Computed values

According to r2SCAN+SOC, TiCuGa (P-62m) has a mean atomic volume of 14 Å³/atom. According to HSE06, the tetragonal NiLaAs<sub>2</sub>(100) surface (P4/nmm, No. 129) (4.0 Å film) has a calculated band-gap energy of 0.0 eV. At the HSE06 level, tetragonal PtCo<sub>2</sub>W (I-4m2, No. 119) shows an electronic DOS in a window of about ±0.2 eV centered on the Fermi energy of 0.358 states/eV per atom, a spin polarisation near the Fermi level of 21.29 % and a largest local magnetic moment (spin contribution) of 2.054 μ_B. According to PBEsol, trigonal Ni<sub>2</sub>PtCoSi<sub>5</sub> (P3m1, No. 156) has a calculated band-gap energy of 0.0 eV.